Computed values

Within r2SCAN+rVV10, InSb$_2$S$_4$F (C2/m) is found to have a ΔE$_f$ of -0.79 eV atom⁻¹. Within DFT (r2SCAN), YMnIr intermetallic (Imma) is found to have a ΔE$_f$ of -0.67 eV atom⁻¹. Within DFT (r2SCAN), Ni$_7$PdPt$_4$ intermetallic (P$\bar{1}$) is found to have a ΔE$_f$ of -0.06 eV atom⁻¹. Within DFT (r2SCAN), the rubidium platinum zirconium sulfide Rb$_2$Pt$_3$ZrS$_6$ (Fmmm) is found to have a ΔE$_f$ of -1.19 eV atom⁻¹. Within DFT (r2SCAN), Pt$_2$TiGa intermetallic (Pmmn) is found to have a ΔE$_f$ of -0.90 eV atom⁻¹. Ba6P3Br2Cl (P-3m1) was studied in r2SCAN+rVV10, where its ΔE$_f$ equals -1.90 eV atom⁻¹. La$_{10}$Sb$_3$Se$_7$ (C2/m) was studied in r2SCAN+rVV10, where its ΔE$_f$ equals -2.04 eV atom⁻¹. the cesium silver fluoride CsAg$_5$F$_8$ (C2/m) was studied in DFT (r2SCAN), where its ΔE$_f$ equals -1.47 eV atom⁻¹. Within r2SCAN+U, Cs$_3$VCl$_6$·4H$_2$O (Immm) is found to have a ΔE$_f$ of -1.54 eV atom⁻¹. Within DFT (r2SCAN), Ba$_8$Ag$_2$In intermetallic (C2/m) is found to have a ΔE$_f$ of -0.14 eV atom⁻¹. Within DFT (r2SCAN), SrBi7Ti6O24 (P1) is found to have a ΔE$_f$ of -2.37 eV atom⁻¹. Within DFT (r2SCAN), DyMn4Al8 (I4/mmm) is found to have a ΔE$_f$ of -0.37 eV atom⁻¹.